According to HSE06+D3(BJ), a wurtzite boron phosphide(10-10) slab (11.0 Å slab) has an E_vac − E_VBM of 5.43 eV.